Simulation summary

- rhombohedral Bi₂Se₃, (0001) surface: r2SCAN+rVV10 semilocal electron affinity χ = E_vac − E_C 5.12 eV, semilocal ionisation potential IP = E_vac − E_V 5.79 eV